{"compound": "ScHf2Sn2", "space_group": "P4/mbm", "method": "r2SCAN meta-GGA", "states at the Fermi level [per eV per atom]": 0.72}
{"compound": "Ca2Au7Zn12", "space_group": "P-6", "method": "r2SCAN meta-GGA", "states at the Fermi level [per eV per atom]": 0.34}